Simulation summary

compound & symmetry & system & theory & remark & result & experiment \\
\hline
AlB2As2P & P3m1 & - & DFT-PBEsol & - & density of states within about 0.4 eV of the Fermi energy 0.118 states/eV per atom & - \\
titanium niobium phosphide TiNbP₂ & Imm2, #44 & (100) face, thickness t = 5.0 Å & DFT-PBE & - & density of states within about 0.2 eV of the Fermi energy 0.814 states/eV per atom & - \\
tantalum cobalt nitride Ta₄Co₂N & Fd3̄m, #227 & - & DFT-PBE & - & unit-cell edge length a 11.60 angstrom & a = 11.53 Å (eta (filled Ti2Ni type)) \\
GaInAsP(010) slab & Pmc2₁, #26 & thickness t = 21.5 Å & AM05 & - & computed band-gap energy 0.66 eV & - \\
HfSSe & - & sheet & DFT-PBE & - & ionization energy 5.82 eV & - \\
scandium indium gallium nitride Sc₃InGa₂N₆ & C2/m, #12 & - & DFT-PBE & - & mean nearest-neighbour (NN) distance of gallium for a coordination number of 6 2.213 angstrom; mean nearest-neighbour (NN) distance of indium for a coordination number of 6 2.300 angstrom & - \\
nickel palladium silicide NiPdSi₂ & P2₁, #4 & (100) face, thickness t = 13.5 Å & DFT-PBEsol & - & computed band-gap energy 0.00 eV & - \\
CoPtNi intermetallic & P3m1, #156 & (112̄0) face, thickness t = 5.2 Å & DFT-PBEsol & - & density of states within about 0.2 eV of the Fermi energy 1.273 states/eV per atom; spin polarization P close to the Fermi level -69.58 %; largest local magnetic moment (spin contribution) 1.993 μ_B & - \\
ZrGa₂ intermetallic & Cmmm, #65 & (010) face, thickness t = 6.5 Å & DFT-PBE & - & surface energy σ 1.17 J/m^2 & - \\
θ-Ga₂Cu & - & Al_Ga center, 25% Al-doped & DFT (LDA) & - & density of states within about 0.4 eV of the Fermi energy 0.244 states/eV per atom & - \\
beta-Si₃N₄ & - & C_N center (site 1 of 2), 1 in every 16 substituted & PBE+D3(BJ) & - & net μ_spin per cell 1 μ_B; largest local magnetic moment (spin contribution) 0.352 μ_B & - \\
AgTaS3 & Cmcm & (110) surface, 6.6 Å film & DFT-PBE & - & average nearest-neighbor distance ⟨d_NN⟩ 2.427 angstrom; distance between the top and bottom atomic planes of the slab 6.079 angstrom; smallest interatomic separation 2.282 angstrom & - \\
Ge₇Sn₃ & Imm2, #44 & - & r2SCAN+rVV10 & - & density of states within about 0.4 eV of the Fermi energy 0.042 states/eV per atom & - \\
BiSbTeSe2 & - & sheet & SCAN & doubtful & ionization energy 5.81 eV & - \\
Rh2O3(II)-type Al₂O₃(100) slab & - & thickness t = 7.1 Å & DFT (LDA) & - & ionization energy 6.39 eV & - \\
zinc-blende GaAs & F-43m & - & DFT-HSE06 & - & computed largest energy gap near the Fermi level 1.361 eV; computed gap between the highest occupied and lowest unoccupied levels 1.361 eV & band gap 1.42 eV (sphalerite, 298 K) \\